Neutral Te on the In site in a sheet of InSb2Te4 (28-atom cell, from the pure elements) was studied in WC (remark: doubtful: it includes the strain energy of another functional's geometry), where its formation enthalpy equals 1.2 eV.

A neutral native Ca interstitial in alpha-CaB2H8 (No. 70) (44-atom cell, from the pure elements) was studied in vdW-DF-cx (remark: doubtful: it includes the strain energy of another functional's geometry), where its formation enthalpy equals 0.9 eV.

Within AM05, a neutral Te interstitial in Pb7Se4Te3 (Cm) (42-atom cell, from the pure elements) (remark: doubtful: it includes the strain energy of another functional's geometry) is found to have a formation enthalpy of 1.6 eV.

Within SevenNet-l3i5 (machine-learned potential), a neutral O vacancy defect (site 4 of 4) in Gd2Si2O7 (No. 14) (44-atom cell, from the pure elements) is found to have a formation enthalpy of 6.0 eV.